DFT results

[DFT-r2SCAN] Cu at the coincidence-site-lattice interface Ru(0001)/β-Si₃N₄(0001), Ru-site substitutional solute 1.2 Å off the interface plane, 1 solute per 1.58 nm², 25:3 surface-cell ratio, 30° in-plane rotation, Si₃N₄ under 2.6% and 2.6% strain (remark: not checked against measurements; an idealized interface, with no sites tried inside the Si3N4): segregation energy from a substitutional site in bulk Ru (negative if bound) = -0.77 eV
[HSE06 on r²SCAN geometries] amorphous Ga-Zn oxide (Ga:Zn = 1:1), H atom (neighbours Ga at 1.63 Å (which has 4 O), Zn at 1.86 Å (4 O); nearest O at 2.52 and 2.54 Å) at an O vacancy holding one H (charge 0; as H on metal; the missing O was bonded to 2 Ga and 1 Zn; nearest metals Zn at 1.8 Å, Ga at 1.9 Å, Zn at 2.5 Å, Ga at 2.8 Å and Ga at 3.3 Å) (remark: not checked against measurements; a learned potential made the glass; this form is never the stable one in HSE06): isotropic ¹H hyperfine coupling = 5 MHz, principal ¹H hyperfine value (smallest in size) = 3.9 MHz, principal ¹H hyperfine value (middle in size) = 4.0 MHz, principal ¹H hyperfine value (largest in size) = 7.2 MHz
[r²SCAN + Boltzmann transport with a constant mean free path] Re₃N in P-6m2, DFT-r2SCAN optimised crystal structure (remark: this method missed its lab check): ordinary weak-field Hall coefficient at 295 K (negative if electron-like) (field along a) = 0.223 ×10⁻¹⁰ m³/C, ordinary weak-field Hall coefficient at 295 K (negative if electron-like) (field along c) = -1.91 ×10⁻¹⁰ m³/C, ordinary weak-field Hall coefficient at 295 K (negative if electron-like) (averaged over directions) = -0.487 ×10⁻¹⁰ m³/C
[RPBE//rev-vdW-DF2] elementary step CHOH* → CH* + OH* on Si-terminated IrSi(011) (b < a < c setting): activation barrier from the adsorbed reactant = 0.12 eV